{"compound": "oxygen interstitial defect in amorphous In-Ga-Zn oxide of metal composition In:Ga:Zn = 2:1:3", "system": "charge 0, as a peroxide ion, with O bonded to Zn at 1.95 Å, Zn at 2.13 Å, In at 2.24 Å, and O bonded to Zn at 2.02 Å, Ga at 2.16 Å, Zn at 2.47 Å", "method": "r2SCAN", "remark": "a learned potential made the glass", "length of the O-O bond [Å]": 1.490, "highest defect-mode frequency in the harmonic, fixed-host approximation [cm-1]": 847, "mean Bader atomic charge QB of the specified O atoms [e]": -0.72}